Computed values

Calculations on KBa2Ti2H3O4 (I4/mmm) with r²SCAN yield a density ρ of 4.48 g/cc, an energy relative to the most stable decomposition products of 103 meV/atom, an energy of cohesion of 4.73 eV atom⁻¹ and a density of states at the Fermi energy of 0.17 per eV per atom.
Calculations on CoScO3 (cobalt scandium oxide) (R3c) with r2SCAN+rVV10 yield a density ρ of 5.21 g/cc, an energy relative to the most stable decomposition products of 86 meV/atom and an energy of cohesion of 6.11 eV atom⁻¹.
With r2SCAN+U, we obtain for GaVO4 (gallium vanadium oxide) (P-1) a density ρ of 5.25 g/cc.
With r²SCAN, we obtain for BaLa2MnN5 (I4/mcm) a density ρ of 6.45 g/cc, an energy relative to the most stable decomposition products of 49 meV/atom and an energy of cohesion of 5.16 eV atom⁻¹.
With r2SCAN+rVV10, we obtain for AlRhSe3 (aluminum rhodium selenide) (R3m) a density ρ of 5.56 g/cc, an energy relative to the most stable decomposition products of 49 meV/atom and an energy of cohesion of 4.25 eV atom⁻¹.
Calculations on Rb3NaCuSiAs3 (P-6) with r2SCAN+rVV10 yield a density ρ of 3.81 g/cc, an energy relative to the most stable decomposition products of 80 meV/atom and an energy of cohesion of 2.86 eV atom⁻¹.
With r2SCAN+rVV10, we obtain for chalcopyrite CuBS2 a density ρ of 4.13 g/cc, an energy relative to the most stable decomposition products of -23 meV/atom and an energy of cohesion of 4.60 eV atom⁻¹.
Calculations on intermetallic LaZn12Al (Fm-3c) with LDA yield a density ρ of 7.53 g/cc, an energy relative to the most stable decomposition products of 29 meV/atom and a density of states at the Fermi energy of 0.21 per eV per atom.
With r2SCAN+rVV10, we obtain for ordered Cs0.5K0.5SnSb (P3m1) a density ρ of 4.72 g/cc, an energy relative to the most stable decomposition products of 0 meV/atom and an energy of cohesion of 2.81 eV atom⁻¹.
With r²SCAN, we obtain for In5B6Se6 (P-1) a density ρ of 3.57 g/cc and an energy of cohesion of 4.14 eV atom⁻¹.
Calculations on Ba2Sn17 (Fd-3m) with r²SCAN yield a density ρ of 5.15 g/cc, an energy relative to the most stable decomposition products of 76 meV/atom, an energy of cohesion of 3.28 eV atom⁻¹ and a density of states at the Fermi energy of 0.61 per eV per atom.
With r²SCAN, we obtain for Na3Li3Fe2F12 (Ia-3d) a density ρ of 3.07 g/cc, an energy relative to the most stable decomposition products of -9 meV/atom and an energy of cohesion of 4.33 eV atom⁻¹. As measured, it has a density of 2.995 g/cm³ (garnet, powder, experimental density, not X-ray).